| Compound | Symmetry | Case | Theory | Result |
|---|---|---|---|---|
| B2PAs | I-42d, No. 122 | uniaxially strained by -4.5% along [110], zero transverse strain | GFN1-xTB (tight binding) | energy relative to the unstrained cell 30.32 meV/atom; uniaxial stress, positive in tension -18.17 GPa |
| Zr5Zn | P4/mmm, No. 123 | - | RPA@r2SCAN | formation energy -0.07 eV/atom |
| Pb3SeTe2 | P-3m1 | - | GGA-PBEsol | bulk modulus 47 GPa |
| HgCd3Se2Te2 | Cmm2, No. 35 | - | PBEsol+D3 | hole mass (harmonic mean over directions) 0.105 m_e |
| RbCdIrBr4Cl2 | C2, No. 5 | biaxially strained by +3.6% in the (100) plane, cell otherwise fixed | ωB97X | calculated smallest direct gap 8.377 eV |
| PtSSe | P3m1, No. 156 | P = 6 GPa | rVV10 | lowest optical phonon at the zone centre (negative if imaginary) 37.83 cm⁻¹ |
| In2AlGaTe2Se2 | P1, No. 1 | - | HSE | density 5.048 g/cm³; mean distance to the nearest neighbour 2.625 Å; lattice constant a 6.522 Å; lattice constant b 6.736 Å; lattice constant c 7.124 Å; mean distance from Se to its 2 nearest neighbours 2.420 Å |
| Ca2IrGaN | P4/mmm, No. 123 | - | HISS | volume 19.0 Å³/atom |